Calculated properties

* bare m-HfO2(-111) surface, F atom (in F4W; bonded to W, and to Hf of the surface; F-W 2.25 Å, F-surface Hf 2.06 Å) of the adsorbed product of the step WF5* → WF4* + F* (earlier: WF6 dissociates at its bond to F), surface concentration Γ = 0.76 nm⁻²: HSE06 ΔSCF on r²SCAN+rVV10 geometries (remark: not checked against measurements; the product may have lower forms) F 1s BE shift (reference: F attached to W in WF6 vapor) -3.42 eV